Relaxed structures from a DFT study of these cases:
- interstitial Cl in Al8Mo3 (C2/m)
- off-center Cl on Mo's site in Al8Mo3 (C2/m)
- off-center Cl on Al's site in Al8Mo3 (C2/m)

They can include metastable forms and reference structures, such as a clean host or a free molecule. Learned potentials proposed many of the starting structures, and made any amorphous part.

A periodic cell (Al159ClMo60), relaxed in r2SCAN:
220
Lattice="-6.4852 9.0841 9.8463 6.4852 9.0841 -9.8463 -11.8624 9.0841 -9.8419" pbc="T T T"
Mo -6.876 18.168 -16.314
Al -5.026 16.351 -15.181
Al -3.024 14.535 -14.357
Al -7.609 16.351 -14.355
Al -7.61 19.985 -14.349
Mo -1.177 12.715 -13.198
Mo -5.757 14.535 -13.196
Mo -5.757 18.168 -13.196
Al -3.873 12.717 -12.577
Al -8.459 14.536 -12.573
Al -3.869 16.351 -12.576
Al -8.459 18.166 -12.573
Al -8.457 21.804 -12.572
Al -1.987 10.896 -11.61
Al -6.57 12.717 -11.612
Al -1.98 14.533 -11.611
Al -6.57 16.351 -11.611
Al -6.57 19.986 -11.612
Al -4.607 10.897 -10.731
Al -9.19 12.72 -10.728
Al -0.015 12.71 -10.729
Al -4.604 14.533 -10.735
Al -9.194 16.351 -10.73
Al -4.604 18.169 -10.735
Al -9.19 19.983 -10.728
Al -9.198 23.622 -10.722
Mo -2.683 16.351 -9.851
Mo -11.818 9.142 -9.814
Mo -2.697 9.086 -9.839
Mo -7.269 10.904 -9.842
Mo 1.896 10.881 -9.847
Mo -2.685 12.714 -9.843
Mo -7.274 14.533 -9.846
Mo -7.274 18.169 -9.846
Mo -7.269 21.799 -9.842
Mo -11.818 23.561 -9.814
Al -5.36 9.083 -8.954
Al -9.947 10.899 -8.956
Al -0.769 10.894 -8.955
Al -5.358 12.712 -8.961
Al -9.948 14.534 -8.957
Al -0.764 14.534 -8.961
Al -5.353 16.351 -8.962
Al -9.948 18.169 -8.957
Al -5.358 19.99 -8.961
Al -9.947 21.804 -8.956
Al -9.957 25.435 -8.963
Al 3.834 9.097 -8.926
Al -7.989 9.083 -8.079
Al -12.552 10.911 -8.058
Al -3.396 10.898 -8.076
Al -7.986 12.716 -8.082
Al 1.205 12.708 -8.082
Al -12.57 14.533 -8.078
Al -3.395 14.532 -8.088
Al -7.983 16.351 -8.084
Al -12.57 18.17 -8.078
Al -3.395 18.171 -8.088
Al -7.986 19.987 -8.082
Al -12.552 21.792 -8.058
Al -7.989 23.62 -8.079
Al -12.579 25.435 -8.12
Al 1.188 9.098 -8.04
Al -6.091 7.267 -7.109
Al 3.095 7.267 -7.132
Al -10.673 9.081 -7.126
Al -1.51 9.089 -7.093
Al -6.093 10.898 -7.114
Al 3.092 10.9 -7.096
Al -10.672 12.721 -7.109
Al -1.497 12.709 -7.129
Al -6.092 14.531 -7.133
Al -10.678 16.351 -7.114
Al -1.501 16.351 -7.117
Al -6.092 18.171 -7.133
Al -10.672 19.981 -7.109
Al -6.093 21.804 -7.114
Al -10.673 23.622 -7.126
Mo -8.778 7.267 -6.478
Mo 0.372 7.267 -6.46
Mo -4.202 9.086 -6.481
Mo -8.782 10.906 -6.481
Mo 0.382 10.908 -6.476
Mo -13.373 12.723 -6.479
Mo -4.203 12.714 -6.493
Mo -8.787 14.536 -6.49
Mo 0.393 14.528 -6.497
Mo -13.375 16.351 -6.489
Mo -4.215 16.351 -6.518
Mo -8.787 18.166 -6.49
Mo -13.373 19.98 -6.479
Mo -4.203 19.989 -6.493
Mo -8.782 21.797 -6.481
Mo -13.361 23.619 -6.467
Al -2.337 14.5 -5.373
Al -6.944 16.351 -5.353
Al -2.337 18.202 -5.373
Al -6.935 5.451 -5.332
Al 2.242 5.461 -5.327
Al -2.348 7.267 -5.322
Al -6.935 9.083 -5.332
Al 2.242 9.073 -5.327
Al -11.516 10.896 -5.333
Al -2.351 10.909 -5.327
Al -6.94 12.718 -5.342
Al 2.249 12.724 -5.331
Al -11.525 14.536 -5.333
Al -11.525 18.166 -5.333
Al -6.94 19.985 -5.342
Al -11.516 21.806 -5.333
Al -4.923 14.529 -4.552
Al -4.923 18.174 -4.552
Al -0.343 5.441 -4.497
Al -4.928 7.267 -4.503
Al -9.509 9.084 -4.511
Al -0.343 9.094 -4.497
Al -4.926 10.898 -4.511
Al -9.516 12.721 -4.509
Al -0.32 12.697 -4.522
Al -14.101 14.542 -4.506
Al -9.52 16.351 -4.512
Al -0.338 16.351 -4.512
Al -14.101 18.161 -4.506
Al -9.516 19.981 -4.509
Al -14.095 21.802 -4.503
Al -4.926 21.804 -4.511
Mo -3.006 16.351 -3.565
Mo 1.519 3.634 -3.356
Mo -7.662 10.904 -3.352
Mo 1.519 10.9 -3.356
Mo -12.245 12.719 -3.353
Mo -3.08 12.737 -3.36
Mo -7.667 14.539 -3.36
Mo 1.526 14.537 -3.357
Mo -12.246 16.351 -3.354
Mo -7.667 18.164 -3.36
Mo -12.245 19.983 -3.353
Mo -3.08 19.966 -3.36
Mo -3.075 5.442 -3.347
Mo -7.654 7.267 -3.35
Mo 1.512 7.267 -3.349
Mo -3.075 9.093 -3.347
Al -1.153 14.509 -2.783
Al -5.816 16.351 -2.764
Al -1.153 18.194 -2.783
Al -1.189 3.616 -2.71
Al -5.768 5.444 -2.724
Al -1.188 7.267 -2.727
Al -5.768 9.091 -2.724
Al -10.358 10.902 -2.731
Al -1.189 10.919 -2.71
Al -5.795 12.704 -2.744
Al -10.362 14.535 -2.729
Al -14.949 16.351 -2.715
Al -10.362 18.168 -2.729
Al -14.942 19.983 -2.725
Al -5.795 19.999 -2.744
Al -4.071 14.572 -1.886
Al -4.071 18.131 -1.886
Al 0.725 1.823 -1.758
Al -3.868 3.611 -1.755
Al 0.702 5.449 -1.766
Al -3.88 7.267 -1.763
Al -8.465 9.086 -1.764
Al 0.702 9.086 -1.766
Al -3.868 10.923 -1.755
Al -8.472 12.723 -1.764
Al 0.725 12.712 -1.758
Al -13.064 14.535 -1.765
Al -8.488 16.351 -1.764
Al -13.064 18.167 -1.765
Al 0.652 16.351 -1.733
Cl -2.611 16.351 -1.167
Al -1.925 1.75 -0.891
Al -1.918 5.446 -0.883
Al -6.501 7.267 -0.888
Al -1.918 9.089 -0.883
Al -6.5 10.909 -0.882
Al -11.093 12.721 -0.885
Al -1.925 12.785 -0.891
Al -6.524 14.556 -0.855
Al -11.097 16.351 -0.88
Al -6.524 18.146 -0.855
Al -15.683 18.165 -0.876
Mo 0 3.64 0
Mo -4.584 5.445 -0.001
Mo 0 7.267 0.001
Mo -4.584 9.089 -0.001
Mo -9.17 10.905 0.004
Mo 0 10.894 0
Mo -4.589 12.738 -0.001
Mo -9.182 14.533 0.008
Mo -13.75 16.351 0.006
Mo -4.677 16.351 0.149
Al -2.661 3.612 0.879
Al -2.668 7.267 0.885
Al -7.249 9.085 0.885
Al -2.661 10.923 0.879
Al -7.255 12.724 0.892
Al -11.845 14.536 0.892
Al -2.651 14.522 0.92
Al -7.279 16.351 0.922
Al -5.286 7.267 1.765
Al -5.28 10.911 1.764
Al -9.881 12.721 1.77
Al -5.297 14.521 1.807
Al -9.88 16.351 1.779
Al -3.398 5.447 2.724
Al -3.398 9.087 2.724
Al -7.982 10.909 2.717
Al -3.393 12.718 2.75
Al -7.996 14.529 2.754
Mo -6.092 9.091 3.349
Mo -6.103 12.711 3.37
Mo -10.687 14.532 3.366
Al -4.246 7.267 4.509
Al -4.236 10.895 4.515
Al -8.837 12.71 4.52
Al -6.805 10.922 5.324
Mo -4.96 9.082 6.489

A periodic cell (Al160ClMo59), relaxed in r2SCAN:
220
Lattice="-6.4852 9.0841 9.8463 6.4852 9.0841 -9.8463 -11.8624 9.0841 -9.8419" pbc="T T T"
Mo -5.378 18.166 -19.682
Mo -6.895 18.167 -16.329
Al -5.036 16.351 -15.176
Al -3.029 14.539 -14.353
Al -7.614 16.351 -14.351
Al -7.612 19.982 -14.35
Mo -1.176 12.725 -13.188
Mo -5.757 14.536 -13.194
Mo -5.757 18.167 -13.194
Al -3.87 12.724 -12.573
Al -8.455 14.535 -12.574
Al -3.873 16.351 -12.576
Al -8.455 18.168 -12.574
Al -8.455 21.801 -12.574
Al -1.99 10.905 -11.613
Al -6.572 12.717 -11.612
Al -1.992 14.542 -11.606
Al -6.578 16.351 -11.613
Al -6.572 19.985 -11.612
Al -4.606 10.898 -10.733
Al -9.193 12.713 -10.73
Al -0.027 12.753 -10.703
Al -4.607 14.536 -10.729
Al -9.192 16.351 -10.728
Al -4.607 18.167 -10.729
Al -9.193 19.989 -10.73
Al -9.198 23.627 -10.736
Mo 1.901 10.899 -9.852
Mo -7.274 10.897 -9.845
Mo -11.859 12.717 -9.841
Mo -2.685 12.718 -9.835
Mo -7.272 14.534 -9.836
Mo -11.86 16.351 -9.838
Mo -2.696 16.351 -9.826
Mo -7.272 18.169 -9.836
Mo -11.859 19.985 -9.841
Mo -7.274 21.805 -9.845
Mo -11.863 23.621 -9.836
Al -5.36 9.073 -8.962
Al 3.81 9.087 -8.953
Al -9.95 10.891 -8.96
Al -0.766 10.882 -8.968
Al -5.362 12.712 -8.964
Al -9.949 14.532 -8.957
Al -5.369 16.351 -8.959
Al -9.949 18.171 -8.957
Al -5.362 19.991 -8.964
Al -9.95 21.811 -8.96
Al -9.946 25.435 -8.957
Al -0.778 14.567 -8.932
Al -7.982 9.077 -8.079
Al 1.206 9.08 -8.078
Al -12.563 10.895 -8.072
Al -3.399 10.885 -8.089
Al -7.996 12.708 -8.088
Al 1.207 12.71 -8.077
Al -12.566 14.533 -8.073
Al -3.402 14.532 -8.076
Al -7.994 16.351 -8.081
Al -12.566 18.169 -8.073
Al -3.402 18.171 -8.076
Al -7.996 19.995 -8.088
Al -12.563 21.807 -8.072
Al -7.982 23.626 -8.079
Al -12.578 25.435 -8.073
Al -1.48 12.671 -7.178
Al -6.096 7.267 -7.105
Al 3.084 7.267 -7.106
Al -10.684 9.078 -7.113
Al -1.505 9.081 -7.111
Al -6.093 10.881 -7.134
Al 3.085 10.896 -7.107
Al -10.685 12.711 -7.114
Al -6.113 14.513 -7.123
Al -10.685 16.351 -7.117
Al -6.113 18.19 -7.123
Al -10.685 19.992 -7.114
Al -6.093 21.822 -7.134
Al -10.684 23.625 -7.113
Al -1.521 16.351 -7.013
Mo -8.795 7.267 -6.487
Mo 0.383 7.267 -6.495
Mo -4.207 9.083 -6.489
Mo -8.795 10.896 -6.488
Mo 0.392 10.888 -6.496
Mo -13.376 12.714 -6.487
Mo -4.201 12.705 -6.5
Mo -8.795 14.531 -6.49
Mo 0.386 14.518 -6.481
Mo -13.378 16.351 -6.485
Mo -4.215 16.351 -6.475
Mo -8.795 18.172 -6.49
Mo -13.376 19.988 -6.487
Mo -4.201 19.997 -6.5
Mo -8.795 21.807 -6.488
Mo -13.38 23.62 -6.482
Al -7.003 12.647 -5.359
Al -2.296 14.339 -5.381
Al -6.961 16.351 -5.363
Al -2.296 18.364 -5.381
Al -7.003 20.056 -5.359
Al -6.933 5.449 -5.328
Al 2.243 5.453 -5.331
Al -2.349 7.267 -5.332
Al -6.933 9.086 -5.328
Al 2.243 9.082 -5.331
Al -11.523 10.891 -5.333
Al -2.344 10.896 -5.334
Al 2.253 12.711 -5.336
Al -11.52 14.532 -5.337
Al -11.52 18.171 -5.337
Al -11.523 21.811 -5.333
Al -0.336 5.45 -4.511
Al -4.927 7.267 -4.507
Al -9.514 9.079 -4.507
Al -0.336 9.085 -4.511
Al -4.933 10.908 -4.499
Al -9.535 12.709 -4.505
Al -0.307 12.665 -4.502
Al -5.049 14.251 -4.537
Al -14.092 14.528 -4.507
Al -9.525 16.351 -4.519
Al -0.225 16.351 -4.526
Al -14.092 18.174 -4.507
Al -5.049 18.452 -4.537
Al -9.535 19.993 -4.505
Al -14.097 21.805 -4.504
Al -4.933 21.795 -4.499
Cl -3.907 16.351 -4.039
Mo 1.523 3.636 -3.352
Mo -3.07 5.451 -3.351
Mo 1.52 7.267 -3.354
Mo -3.07 9.084 -3.351
Mo 1.523 10.898 -3.352
Mo -12.237 12.717 -3.353
Mo -7.629 14.526 -3.361
Mo 1.527 14.534 -3.368
Mo -12.236 16.351 -3.356
Mo -7.629 18.176 -3.361
Mo -12.237 19.986 -3.353
Mo -7.656 7.267 -3.348
Mo -7.661 10.893 -3.342
Mo -3.073 12.693 -3.336
Mo -3.073 20.01 -3.336
Al -1.195 14.548 -2.769
Al -1.195 18.154 -2.769
Al -1.178 3.646 -2.716
Al -5.769 5.452 -2.729
Al -1.18 7.267 -2.736
Al -5.769 9.083 -2.729
Al -10.356 10.895 -2.726
Al -1.178 10.888 -2.716
Al -10.358 14.53 -2.732
Al -14.936 16.351 -2.728
Al -10.358 18.172 -2.732
Al -14.94 19.986 -2.727
Al -5.765 12.675 -2.628
Al -5.899 16.351 -2.629
Al -5.765 20.028 -2.628
Al 0.702 1.809 -1.772
Al 0.706 5.452 -1.766
Al -3.886 7.267 -1.764
Al -8.478 9.077 -1.759
Al 0.706 9.082 -1.766
Al -8.475 12.714 -1.766
Al 0.702 12.726 -1.772
Al -13.06 14.534 -1.771
Al -3.801 14.588 -1.786
Al -8.515 16.351 -1.786
Al 0.651 16.351 -1.801
Al -3.801 18.115 -1.786
Al -13.06 18.168 -1.771
Al -3.871 3.655 -1.742
Al -3.871 10.879 -1.742
Al -1.911 1.814 -0.883
Al -1.913 5.461 -0.881
Al -6.503 7.267 -0.882
Al -1.913 9.074 -0.881
Al -6.513 10.865 -0.857
Al -11.091 12.721 -0.886
Al -1.911 12.721 -0.883
Al -6.493 14.523 -0.874
Al -11.096 16.351 -0.89
Al -15.683 18.159 -0.89
Al -6.493 18.18 -0.874
Al -1.901 16.351 -0.848
Mo -4.588 5.459 0.015
Mo -4.588 9.075 0.015
Mo -9.17 10.9 0.011
Mo -4.584 12.719 -0.006
Mo -9.174 14.537 -0.006
Mo -13.762 16.351 -0.004
Mo -4.603 16.351 -0.024
Mo -9.174 18.166 -0.006
Al -2.663 3.633 0.889
Al -2.67 7.267 0.897
Al -7.264 9.052 0.915
Al -2.663 10.901 0.889
Al -7.251 12.737 0.878
Al -11.845 14.546 0.884
Al -2.675 14.531 0.894
Al -7.264 16.351 0.881
Al -5.286 7.267 1.79
Al -5.279 10.909 1.77
Al -9.884 12.734 1.757
Al -5.28 14.539 1.769
Al -9.875 16.351 1.772
Al -3.399 5.442 2.73
Al -3.399 9.092 2.73
Al -7.965 10.948 2.669
Al -3.4 12.722 2.739
Al -7.99 14.538 2.735
Mo -6.099 9.1 3.366
Mo -6.094 12.731 3.35
Mo -10.692 14.535 3.358
Al -4.197 7.267 4.505
Al -4.232 10.907 4.511
Al -8.829 12.723 4.513
Al -6.792 10.954 5.344
Mo -4.958 9.084 6.478
